compound	space group	functional	remark	top optical phonon [cm-1]
Fr2KYI6	Fm-3m	PBEsol	without LO-TO splitting	170